{"formula": "La4Zn3In5", "sg": "Pm", "xc": "DFT (r2SCAN)", "atomic volume [Å3/atom]": 26.5}
{"formula": "CaMg4O12V3", "sg": "Cc, monoclinic", "xc": "r2SCAN+U", "atomic volume [Å3/atom]": 11.4}
{"formula": "Al2FeRh3", "sg": "P4/mmm, tetragonal", "xc": "DFT (r2SCAN)", "atomic volume [Å3/atom]": 13.3}
{"formula": "CGd2I", "sg": "P6_3/mmc, hexagonal", "xc": "DFT (r2SCAN)", "atomic volume [Å3/atom]": 23.6}
{"formula": "Ba3OS2", "sg": "P-3m1, trigonal", "xc": "r2SCAN+rVV10", "atomic volume [Å3/atom]": 28.2}
{"formula": "CF2La2", "sg": "P-3m1, trigonal", "xc": "DFT (r2SCAN)", "atomic volume [Å3/atom]": 18.2}
{"formula": "Tl2ThF6", "sg": "P-62m", "xc": "DFT (r2SCAN)", "atomic volume [Å3/atom]": 17.4}
{"formula": "Rb4OBrCl", "sg": "Cmcm", "xc": "r2SCAN+rVV10", "atomic volume [Å3/atom]": 34.4}
{"formula": "Ce(OH)2F", "sg": "P21/m", "xc": "r2SCAN+U", "atomic volume [Å3/atom]": 11.2}
{"formula": "GeScTb", "sg": "I4/mmm, tetragonal", "xc": "DFT (r2SCAN)", "atomic volume [Å3/atom]": 23.3}
{"formula": "Mn2N", "sg": "C2/m, monoclinic", "xc": "DFT (r2SCAN)", "atomic volume [Å3/atom]": 11.0}
{"formula": "Ti2Pt9Sb", "sg": "P4/mmm", "xc": "DFT (r2SCAN)", "atomic volume [Å3/atom]": 15.6}
{"formula": "AlLa2Pt2", "sg": "C2/c, monoclinic", "xc": "DFT (r2SCAN)", "atomic volume [Å3/atom]": 23.1}
{"formula": "CoHf3Te2Ti3", "sg": "P-62m, hexagonal", "xc": "DFT (r2SCAN)", "atomic volume [Å3/atom]": 18.7}
{"formula": "Al3Ir4Mn", "sg": "I4/mmm, tetragonal", "xc": "DFT (r2SCAN)", "atomic volume [Å3/atom]": 13.6}
{"formula": "Ni3RuSi4Y4", "sg": "P-4m2, tetragonal", "xc": "DFT (r2SCAN)", "atomic volume [Å3/atom]": 17.9}
{"formula": "Rb2Sc2UTe6", "sg": "C2/m", "xc": "r2SCAN+rVV10", "atomic volume [Å3/atom]": 37.3}
{"formula": "AlNi2Sr", "sg": "P6_3/mmc, hexagonal", "xc": "DFT (r2SCAN)", "atomic volume [Å3/atom]": 19.7}
{"formula": "CaLaPdGa", "sg": "F-43m", "xc": "DFT (r2SCAN)", "atomic volume [Å3/atom]": 24.5}
{"formula": "Mg2CrTi3S8", "sg": "R-3m", "xc": "DFT (r2SCAN)", "atomic volume [Å3/atom]": 19.7}
{"formula": "MnFe2I6Br2", "sg": "P-3", "xc": "r2SCAN+U+rVV10", "atomic volume [Å3/atom]": 39.1}
{"formula": "Ti5In3", "sg": "Cmmm", "xc": "DFT (r2SCAN)", "atomic volume [Å3/atom]": 18.9}
{"formula": "AuI4Sb", "sg": "C2/c, monoclinic", "xc": "r2SCAN+rVV10", "atomic volume [Å3/atom]": 45.4}
{"formula": "AcCuO4Sr", "sg": "Cmcm, orthorhombic", "xc": "DFT (r2SCAN)", "atomic volume [Å3/atom]": 13.7}
{"formula": "CoCrF6Na", "sg": "P-31c, trigonal", "xc": "r2SCAN+U", "atomic volume [Å3/atom]": 12.6}
{"formula": "MnSnF4", "sg": "C2/c", "xc": "r2SCAN+U", "atomic volume [Å3/atom]": 14.7}
{"formula": "YPdAuSn", "sg": "F-43m", "xc": "DFT (r2SCAN)", "atomic volume [Å3/atom]": 20.2}
{"formula": "Nb8Sn", "sg": "I4/mmm, tetragonal", "xc": "DFT (r2SCAN)", "atomic volume [Å3/atom]": 18.5}
{"formula": "AgS4UY", "sg": "Imma, orthorhombic", "xc": "r2SCAN+rVV10", "atomic volume [Å3/atom]": 25.2}
{"formula": "Ir3La2Sn", "sg": "R-3m, rhombohedral", "xc": "DFT (r2SCAN)", "atomic volume [Å3/atom]": 20.5}
{"formula": "CsNpPbTe3", "sg": "P2_1/m, monoclinic", "xc": "r2SCAN+rVV10", "atomic volume [Å3/atom]": 42.3}
{"formula": "Zn5GaAl2", "sg": "Immm", "xc": "DFT (r2SCAN)", "atomic volume [Å3/atom]": 15.9}